DFT (LDA) run on Ti2PSe2 [#166], nanosheet, number of layers: 3 finished: electron work function = 5.5 eV
HSE12 run on (100) La4InTe3 surface [#139], 12.8 Å thick finished: electron work function = 3.1 eV
r2SCAN-L run on BaSrF2 [R-3m], (11-20) surface, 6.6 Å film finished: electron work function = 2.1 eV
DFT-PBEsol run on (001) TiVO4 surface [#12], 18.5 Å thick finished: electron work function = 5.5 eV
DFT-r2SCAN run on (10-10) Mg3La3AuIn2 surface [#189], 19.9 Å thick finished: electron work function = 2.9 eV
DFT-PBEsol run on (100) Ti3InN surface [#12], 4.4 Å thick finished: electron work function = 3.9 eV
DFT-r2SCAN run on (11-20) Mg4IrPtIn2 surface [#187], 9.2 Å thick finished: electron work function = 4.2 eV
DFT-PBEsol run on (100) Y5Bi4Se surface [#87], 14.5 Å thick finished: electron work function = 3.7 eV
HISS run on ScZr2Zn5 [I4/mmm], (100) surface, 6.6 Å film finished: electron work function = 4.0 eV
DFT-PBEsol run on FeNi4 [C2/m], (100) surface, 10.7 Å film finished: electron work function = 4.9 eV; vs experiment: FeNi4 (Fm-3m): work function = 5 eV
SCAN+rVV10 run on (001) TiPdSi surface [#62], 14.7 Å thick finished: electron work function = 4.0 eV
DFT-r2SCAN run on (11-20) Hf2ZnC surface [#166], 9.7 Å thick finished: electron work function = 3.3 eV
optB88-vdW run on Ru4RhAl5, (110)-oriented film, approx. thickness: 9 Å, orientation: {310} (parent cubic basis) finished: electron work function = 4.5 eV
DFT-PBEsol run on (110) Ti3Mo surface [#74], 6.8 Å thick finished: electron work function = 4.5 eV
vdW-DF3-opt2 run on Ti3In [Pm-3m], (111) surface, 7.1 Å film finished: electron work function = 4.5 eV
DFT-HSE06 run on (110) Ra2LuMoO6 surface [#225], 8.9 Å thick finished: electron work function = 2.7 eV